First-principles data

We ran DFT-r2SCAN on the (010) surface of Lu3Co2Si3 (Cmcm) and found that its work function is 3.08 eV.

When the (201) surface of Mn2Ga2Ge (C2/m) is calculated with DFT-r2SCAN, the work function is 4.34 eV.

When a (013)-oriented surface of Ni4La3Si4 (Immm, orthorhombic) (non-spin-polarized) is calculated with DFT-r2SCAN, the work function is 2.90 eV.

When a (111)-oriented surface of Zr8C2O (C2/m, monoclinic) is calculated with DFT-r2SCAN, the work function is 3.25 eV.

We ran DFT-r2SCAN on a (111)-oriented surface of AlTa3 (Pm-3n, cubic) and found that its work function is 3.96 eV.

We ran r2SCAN+rVV10 on a (001)-oriented surface of Ag2Y (I4/mmm, tetragonal) and found that its work function is 4.42 eV.

When a (210)-oriented surface of Pd2Te (Pnma, orthorhombic) is calculated with DFT-r2SCAN, the work function is 4.72 eV.

When a (10-11)-oriented surface of Rh2Ge3 (P63/mmc, hexagonal) is calculated with DFT-r2SCAN, the work function is 4.60 eV.